DFT results

| Compound | System | Method | Remark | Stable charge q (EF at the ML WSe2 VBM) [e] | Lowest-energy charge state when the Fermi level is at the conduction band edge of the WSe2 monolayer [e] |
|---|---|---|---|---|---|
| Se vacancy near the interface of amorphous HfO2 on monolayer WSe2 | depth 1.6 Å in the WSe2 monolayer from interface 2, 3 W neighbours | HISS | one site in one model; shallow levels aren't counted | 0.00 | -2 |